Calculated properties

Formula & System & Functional & Remark & Energy of a hydroxyl with two nearby trapped electrons relative to the hydride in charge state -1 [eV] \\
\hline
a-In-Sb-O (In:Sb = 5:1) containing an H_i defect & mean over sites & DD-PBE0 & a learned potential made the glass; not checked against measurements; some of its traps are shallow in r2SCAN, and may ionise in a larger cell & -1.14 \\